Simulation summary

Within r2SCAN meta-GGA, C [Fd-3m] (under a constant hydrostatic tension of 2 GPa, in tension along [100], other stresses relaxed, stress and strain counted from the hydrostatic state) is found to have a σ_true at 30% tensile strain of 202.0 GPa, a σ_true at 32.5% tensile strain of 206.4 GPa, a σ_true at 35% tensile strain of 208.9 GPa, a σ_true at 37.5% tensile strain of 209.5 GPa, a σ_true at 40% tensile strain of 207.3 GPa and a σ_true at 42.5% tensile strain of 203.4 GPa.
Within RPBE, silica [P3_121, No. 152] (trigonal α-quartz lattice, stretched along [2-1-13], other strains unconstrained) (remark: the indices depend on the axes' setting, which may be turned 180° about c from the usual one) is found to have a σ_true at 3.8% tensile strain of 4.31 GPa, a σ_true at 5% tensile strain of 6.45 GPa, a σ_true at 7.5% tensile strain of 10.8 GPa, a σ_true at 10% tensile strain of 15.3 GPa, a σ_true at 12.5% tensile strain of 20.0 GPa and a σ_true at 15% tensile strain of 24.5 GPa.
silicon [Fd-3m, No. 227] (tensile axis ∥ [110], all other σij = 0) was studied in RPBE, where its σ_true at 15% tensile strain equals 16.1 GPa, its σ_true at 17.5% tensile strain equals 17.4 GPa, its σ_true at 20% tensile strain equals 18.0 GPa, its σ_true at 22.5% tensile strain equals 18.1 GPa, its σ_true at 25% tensile strain equals 18.1 GPa and its σ_true at 27.5% tensile strain equals 18.0 GPa.
Within DFT (PBEsol), tungsten [Im-3m, No. 229] (uniaxial strain εzz, z ⊥ (111), εxx = εyy = εxy = 0) is found to have a σ_true at 18% tensile strain of 46.8 GPa, a σ_true at 21% tensile strain of 49.6 GPa, a σ_true at 24% tensile strain of 51.6 GPa, a σ_true at 27% tensile strain of 52.9 GPa, a σ_true at 30% tensile strain of 53.7 GPa and a σ_true at 33% tensile strain of 53.6 GPa.
nickel monoaluminide [Pm-3m, No. 221] (uniaxial strain εzz, z ⊥ (100), εxx = εyy = εxy = 0) was studied in r2SCAN meta-GGA (remark: run without spin, though a magnetic state lies lower at the highest stress; past the first instability in r2SCAN), where its σ_true at 21% tensile strain equals 25.4 GPa, its σ_true at 24% tensile strain equals 27.1 GPa, its σ_true at 27% tensile strain equals 28.5 GPa, its σ_true at 30% tensile strain equals 29.8 GPa, its σ_true at 33% tensile strain equals 30.7 GPa and its σ_true at 36% tensile strain equals 31.7 GPa.
copper [Fm-3m, No. 225] (uniaxial strain εzz, z ⊥ (111), εxx = εyy = εxy = 0) was studied in RPBE (remark: past the first instability in r2SCAN), where its σ_true at 18% tensile strain equals 18.5 GPa, its σ_true at 21% tensile strain equals 18.9 GPa, its σ_true at 24% tensile strain equals 18.8 GPa and its σ_true at 27% tensile strain equals 18.4 GPa.
Within RPBE, an ordered alloy with Pb on 1 of 16 Ge sites in Ge [Fd-3m] (neutral Ge15Pb cell of symmetry F-43m, in tension along [111], other stresses relaxed) is found to have a σ_true at 15% tensile strain of 8.96 GPa, a σ_true at 17.5% tensile strain of 8.82 GPa and a σ_true at 20% tensile strain of 8.26 GPa.